According to PET-OMAD-S (machine-learned potential), V6C3B (space group R3, #146) has a lowest ω_opt(Γ) (< 0 if imaginary) of 211.9 1/cm.
At the PET-OMat-S+D3(BJ) (machine-learned potential) level, GaAlSe3 (space group Cmc21, #36) shows a lowest ω_opt(Γ) (< 0 if imaginary) of 48.16 1/cm.
According to PBEsol, Na2InH5 (space group P4/mmm) has a lowest ω_opt(Γ) (< 0 if imaginary) of -448.9 1/cm.
At the PET-OMAD-S+D3(BJ) (machine-learned potential) level, C12H18Cd2Cl4N6Te2 (space group P-1, #2) shows a lowest ω_opt(Γ) (< 0 if imaginary) of -121.7 1/cm.
According to PBEsol, ScCo2TaO6 (space group R3) (remark: doubtful: the cells may be in different spin or electronic states, so their differences needn't come from the stated change) has a lowest ω_opt(Γ) (< 0 if imaginary) of 135.3 1/cm.
According to r2SCAN, Cs2SrZn2S4 (space group C2/m, #12) has a lowest ω_opt(Γ) (< 0 if imaginary) of 45.12 1/cm.
According to SevenNet-0 (machine-learned potential), HfNiGa2 (space group Cmcm, #63) has a lowest ω_opt(Γ) (< 0 if imaginary) of 52.79 1/cm.
At the optB88-vdW level, SrHOBr (space group P63mc, #186) shows a lowest ω_opt(Γ) (< 0 if imaginary) of 31.18 1/cm.
At the WC level, Li3AgCl4 (space group R3m) shows a lowest ω_opt(Γ) (< 0 if imaginary) of 10.69 1/cm.
At the rigid-ion Morse (force field) level, Ca4Zr3O10 (space group I4/mmm, #139) shows a lowest ω_opt(Γ) (< 0 if imaginary) of -97.78 1/cm.
At the PBEsol level, calcium hexafluorosilicate (space group R-3, #148) shows a lowest ω_opt(Γ) (< 0 if imaginary) of 75.78 1/cm, a strong-absorption onset (α = 10 μm⁻¹) of 8.826 eV, a reflectance R at λ = 589 nm of 2.760 %, a n(589 nm) of 1.398, an imaginary refractive index (589 nm) of 0.000 and a n(193 nm) of 1.485.
At the PET-OMAD-S (machine-learned potential) level, La3Zr3Pd8 (space group R3) shows a lowest ω_opt(Γ) (< 0 if imaginary) of 26.91 1/cm.
According to PET-OMat-S (machine-learned potential), NiBeZn2S4 (space group I-42m, #121) has a lowest ω_opt(Γ) (< 0 if imaginary) of 97.52 1/cm.
According to PBEsol, InAlS3 (space group P63/mmc, #194) has a lowest ω_opt(Γ) (< 0 if imaginary) of -28.24 1/cm.
At the PBEsol level, RuNi2Pt2Pd (space group P4/mmm, #123) shows a lowest ω_opt(Γ) (< 0 if imaginary) of 84.10 1/cm.
According to PBEsol, Y2IrNi3 (space group R-3m) has a lowest ω_opt(Γ) (< 0 if imaginary) of 106.8 1/cm.
According to MACE-MPA-0+D3(BJ) (machine-learned potential), Sb2TeO6 (space group Cmce) has a lowest ω_opt(Γ) (< 0 if imaginary) of -110.1 1/cm.
At the PBEsol level, Pt4Rh2NiAl7 (space group C2/m, #12) shows a lowest ω_opt(Γ) (< 0 if imaginary) of 70.89 1/cm.
According to PBEsol, Na2YScTe4 (space group P2/m, #10) has a lowest ω_opt(Γ) (< 0 if imaginary) of 49.56 1/cm.
According to MACE-MPA-0 (machine-learned potential), BiPb2NbO6 (space group Amm2, #38) has a lowest ω_opt(Γ) (< 0 if imaginary) of 46.75 1/cm.
At the LDA level, NaCrTe2 (space group P-3m1) shows a lowest ω_opt(Γ) (< 0 if imaginary) of 113.1 1/cm.
At the SevenNet-l3i5 (machine-learned potential) level, Ti3Ir2NiZn2Si (space group Amm2, #38) shows a lowest ω_opt(Γ) (< 0 if imaginary) of 76.71 1/cm.
At the PET-OMat-S (machine-learned potential) level, Ga4Al4Sb5As3 (space group P3m1, #156) shows a lowest ω_opt(Γ) (< 0 if imaginary) of 24.18 1/cm.
At the MACE-MPA-0 (machine-learned potential) level, Sr3PbTi2O9 (space group P-3m1, #164) shows a lowest ω_opt(Γ) (< 0 if imaginary) of -108.5 1/cm.
At the r2SCAN level, Sc3Zn (space group Pm-3m, #221) shows a lowest ω_opt(Γ) (< 0 if imaginary) of 132.2 1/cm.
At the PBEsol level, Lu3InC (space group Pm-3m, #221) shows a lowest ω_opt(Γ) (< 0 if imaginary) of 83.03 1/cm.
At the SevenNet-0 (machine-learned potential) level, WMo3N4 (space group C2/m) shows a lowest ω_opt(Γ) (< 0 if imaginary) of 75.37 1/cm.
According to HSE06, ZrRhGa (space group P63/mmc, #194) has a lowest ω_opt(Γ) (< 0 if imaginary) of 92.50 1/cm.
According to SOGGA11, B2NP (space group Pmn21) has a lowest ω_opt(Γ) (< 0 if imaginary) of 209.6 1/cm.
According to PBEsol, BaNi3 (space group R-3m, #166) has a lowest ω_opt(Γ) (< 0 if imaginary) of 47.79 1/cm.
At the PET-MAD-S 1.6 (machine-learned potential) level, Sr2Mg5Si3 (space group P4mm, #99) shows a lowest ω_opt(Γ) (< 0 if imaginary) of 79.44 1/cm.
At the rVV10 level, C28H22O2S4 (space group P21/c, #14) (at 2 GPa) shows a lowest ω_opt(Γ) (< 0 if imaginary) of 15.81 1/cm.